Relaxed structures from a DFT study of an O vacancy near the interface of SiO2 on the polar faces of GaN

They can include metastable forms and reference structures, such as a clean host or a free molecule. Learned potentials proposed many of the starting structures, and made any amorphous part.

A reaction's end (FGa79H7N75O72Si33), relaxed in HSE06:
267
Lattice="11.4786 0 0 -0.4415 11.4701 0 0.483 -0.349 25.1699" pbc="T T T"
N 2.311 8.871 0.444
N 8.468 7.228 0.517
N 4.605 11.14 0.606
N 9.394 4.206 0.703
N 6.261 4.904 0.745
N 3.236 5.755 0.717
N 0.129 6.5 0.727
N 5.423 8.039 0.69
N 10.72 9.588 0.83
N 7.731 10.379 0.85
N 1.9 0.483 0.855
N 10.325 1.212 0.911
N 7.21 1.95 0.9
N 1.022 3.49 0.856
N 4.124 2.745 0.969
Ga 4.085 9.374 1.222
Ga 8.026 5.455 1.271
Ga 1.892 7.082 1.271
Ga 10.267 7.759 1.262
Ga 7.21 8.573 1.332
Ga 1.038 10.112 1.328
Ga 6.77 0.139 1.391
Ga 3.731 0.907 1.359
Ga 8.989 2.455 1.443
Ga 2.777 4.017 1.441
Ga 11.134 4.76 1.373
Ga 5.011 6.227 1.371
Ga 0.575 1.727 1.507
Ga 5.894 3.21 1.528
Ga 9.466 10.913 1.499
N 1.914 7.068 3.244
N 10.266 7.798 3.245
N 4.107 9.34 3.213
N 6.77 0.144 3.344
N 3.694 0.913 3.331
N 11.161 4.745 3.325
N 8.076 5.517 3.255
N 5.004 6.278 3.306
N 7.208 8.559 3.277
N 1.036 10.093 3.282
N 0.598 1.7 3.423
N 8.969 2.46 3.39
N 5.887 3.214 3.437
N 2.783 4 3.37
N 9.434 10.869 3.418
Ga 3.234 5.796 3.944
Ga 0.137 6.546 3.904
Ga 8.522 7.282 3.939
Ga 5.431 8.071 3.918
Ga 2.365 8.837 3.925
Ga 10.757 9.563 3.95
Ga 1.928 0.4 3.968
Ga 10.304 1.192 4.028
Ga 7.209 1.922 4.013
Ga 4.103 2.702 3.999
Ga 1.016 3.496 4.001
Ga 9.389 4.261 3.968
Ga 6.333 5.021 3.981
Ga 7.652 10.337 3.974
Ga 4.562 11.101 3.956
N 1.917 0.402 5.918
N 7.202 1.935 5.946
N 4.106 2.713 5.944
N 1.019 3.483 5.931
N 9.39 4.26 5.916
N 6.328 5.023 5.923
N 3.252 5.789 5.883
N 0.149 6.545 5.871
N 8.526 7.293 5.897
N 5.45 8.069 5.879
N 2.372 8.846 5.876
N 10.766 9.577 5.898
N 7.659 10.341 5.923
N 4.57 11.108 5.908
N 10.309 1.183 5.971
Ga 3.682 0.909 6.544
Ga 8.965 2.467 6.548
Ga 2.783 4.019 6.535
Ga 11.166 4.759 6.522
Ga 1.93 7.062 6.503
Ga 10.29 7.809 6.533
Ga 9.436 10.839 6.549
Ga 6.777 0.145 6.566
Ga 0.615 1.69 6.566
Ga 5.887 3.237 6.552
Ga 8.076 5.527 6.594
Ga 5.009 6.297 6.567
Ga 7.207 8.564 6.568
Ga 4.136 9.327 6.559
Ga 1.041 10.093 6.563
N 1.955 7.068 8.426
N 6.793 0.152 8.512
N 3.683 0.915 8.489
N 0.632 1.691 8.534
N 8.958 2.461 8.479
N 5.882 3.246 8.497
N 2.764 4.036 8.47
N 11.159 4.746 8.462
N 5.021 6.294 8.521
N 10.285 7.815 8.483
N 7.221 8.57 8.523
N 4.156 9.326 8.503
N 1.048 10.1 8.529
N 9.462 10.832 8.497
N 8.063 5.519 8.558
Ga 10.293 1.179 9.042
Ga 4.086 2.744 9.036
Ga 0.188 6.549 8.996
Ga 7.192 1.954 9.13
Ga 1.02 3.514 9.123
Ga 9.4 4.231 9.137
Ga 4.576 11.113 9.131
Ga 1.952 0.395 9.17
Ga 6.288 5.009 9.233
Ga 3.251 5.802 9.159
Ga 8.53 7.302 9.189
Ga 5.471 8.059 9.225
Ga 2.392 8.821 9.155
Ga 10.778 9.561 9.191
Ga 7.695 10.352 9.159
N 10.302 1.186 10.949
N 4.023 2.783 10.922
N 0.246 6.541 10.867
N 7.168 1.966 11.078
N 0.962 3.507 11.134
N 9.392 4.202 11.08
N 3.262 5.799 11.084
N 2.419 8.834 11.068
N 7.76 10.382 11.098
N 4.567 11.154 11.062
N 8.541 7.281 11.173
N 5.514 8.062 11.181
N 10.82 9.498 11.208
N 1.968 0.421 11.255
N 6.243 4.973 11.253
Ga 0.554 1.677 11.47
Ga 3.802 1.045 11.645
Ga 11.132 4.87 11.596
Ga 10.372 7.628 11.627
Ga 6.801 0.159 11.673
Ga 8.958 2.408 11.702
Ga 5.759 3.133 11.691
Ga 1.935 7.054 11.743
Ga 9.546 10.884 11.719
Ga 2.772 4.041 11.756
Ga 8.05 5.461 11.761
Ga 7.266 8.631 11.849
Ga 4.162 9.359 11.804
Ga 4.947 6.325 11.933
Ga 1.126 10.031 11.854
O 10.673 6.01 13.082
O 4.884 2.069 13.189
O 10.719 -0.007 13.328
H 2.734 3.947 13.286
H 1.717 6.987 13.266
H 4.2 9.389 13.336
O 6.644 -0.102 13.435
O 8.934 1.938 13.451
O 8.204 5.311 13.555
O 7.421 8.997 13.649
O 1.465 9.803 13.663
O 4.729 6.432 13.782
Si 9.624 5.555 14.245
Si 9.728 0.829 14.312
Si 7.01 10.372 14.385
Si 4.93 2.431 14.775
O 6.052 3.6 14.913
O 10.115 4.218 14.991
Si 2.187 9.341 14.969
O 8.293 11.187 14.987
Si 3.909 6.632 15.144
O 3.081 8.048 15.118
F 3.395 10.63 15.18
O 3.485 2.892 15.323
O 2.792 5.453 15.325
O 9.619 6.793 15.3
O 10.577 1.624 15.452
O 5.943 10.135 15.637
O 5.333 1.155 15.707
O 0.957 3.459 15.689
Si 10.866 3.144 15.925
Si 2.459 3.99 15.928
O 7.374 5.773 16.063
Si 4.772 11.093 16.098
Si 6.776 4.256 16.206
O 1.388 9.602 16.308
O 4.785 6.71 16.547
Si 8.511 6.891 16.456
O 7.881 3.216 16.741
O 8.128 8.459 16.684
O 10.386 9.886 16.901
O 5.622 4.381 17.34
O 10.338 3.277 17.474
O 2.613 4.077 17.513
Si 8.908 9.616 17.52
Si 0.372 9.608 17.552
O 4.234 10.808 17.561
O 7.937 10.891 17.747
Si 5.263 5.874 17.876
O 9.106 6.432 17.887
Si 8.82 3.142 18.068
O 0.464 8.18 18.321
O 0.832 10.812 18.543
O 6.592 6.369 18.709
O 8.575 1.761 18.857
Si 2.711 4.841 18.912
O 4.045 5.769 18.927
O 9.302 9.176 19.035
Si 4.836 -0.164 19.113
Si 7.952 0.29 19.061
O 8.363 4.312 19.101
Si 8.13 5.919 19.077
O 6.362 0.322 19.239
O 1.431 5.801 19.152
O 3.912 1.146 19.303
Si 0.958 7.284 19.587
O 2.818 3.641 19.968
O 3.985 10.038 20.041
Si 1.134 -0.154 20.089
O 2.246 8.02 20.223
O 1.595 1.376 20.341
Si 3.064 2.095 20.324
Si 9.381 10.074 20.387
O 8.093 11.042 20.393
O 8.593 6.574 20.469
O 10.635 11.083 20.496
O 11.215 7.104 20.651
Si 2.823 9.342 20.953
O 1.619 10.414 21.044
Si 9.756 7.329 21.307
O 9.465 8.913 21.484
O 3.94 2.198 21.67
O 5.348 0.062 22.345
O 3.223 8.906 22.462
Si 4.828 1.498 22.811
O 9.653 6.748 22.834
O 5.727 8.976 23.407
O 4.941 4.51 23.495
O 11.073 4.609 23.544
O 1.123 7.661 23.535
O 9.804 2.248 23.618
O 6.04 2.268 23.561
O 8.377 4.422 23.639
O 2.348 5.065 23.561
O 1.131 1.188 23.738
O 6.982 6.582 23.662
O 7.797 -0.238 23.81
O 4.285 6.936 23.815
Si 2.297 8.704 23.802
O 8.324 8.65 23.839
Ga 5.611 10.717 23.785
O 9.915 10.667 23.831
Ga 0.78 5.905 23.942
O 1.68 10.215 23.876
O 3.703 1.06 23.957
Ga 6.615 4.026 23.968
Si 8.533 7.066 23.956
Ga 10.866 0.906 24.111
Si 9.806 3.784 24.052
Si 3.794 5.405 24.094
Si 5.746 7.58 24.094
Si 2.326 0.292 24.272
Si 8.454 10.183 24.256
H 7.668 1.567 25.046
H 1.513 3.086 25.005
H 11.147 9.358 24.986
H 4.686 2.414 25.126
